According to DFT (r2SCAN), Ti$_{2}$AlN MAX phase has a bulk resistivity at room temperature of 18 μΩ cm. Measurements on it find a resistivity of 34.3 μΩ cm (300 K, residual resistivity ratio 2.8). According to DFT (r2SCAN), tetragonal Ir$_{4}$CuAl$_{3}$ in P4/mmm has a bulk resistivity at room temperature of 7 μΩ cm.